Simulation summary

Crystal  Space group  System  Functional  Remark  Result
Zn4HgCd3S8  Pm, No. 6  Li atom occupying a Zn lattice site (site 1 of 4), 1 in 8  r2SCAN+rVV10  -  ΔE_sub 0.39 eV
InPt2Ba  P63/mmc, No. 194  Sr atom occupying a Ba lattice site, 1 in 8  hybrid DFT (HSE06)  -  ΔE_sub 0.08 eV
Ca2AsH  P4/nmm, No. 129  (100)-oriented surface, 8.7 Å film  hybrid DFT (HSE06)  -  ionization potential (IP) 3.28 eV
MoNb  P4/nmm, No. 129  -  DFT (r2SCAN)  -  volume 16.7 Å³ per atom
Mo3Ti2  R-3m, No. 166  (11-20)-oriented surface, 13.2 Å film  DFT (r2SCAN)  -  E_surf 2.52 J/m²
ScAs3S6  P21/m, No. 11  Sb atom occupying an As lattice site (site 3 of 3), 1 in 12  r2SCAN+D3(BJ)-ATM  -  ΔE_sub -0.49 eV
MgNi2O4  I41/amd  Ca substituting for Mg, 1 in 4  r2SCAN+rVV10  -  ΔE_sub 0.01 eV
V3B2  P4/mbm  Li substituting for V (12-fold site), 1 in 18  hybrid DFT (HSE06)  doubtful: it includes the strain energy of another functional's geometry  ΔE_sub 2.60 eV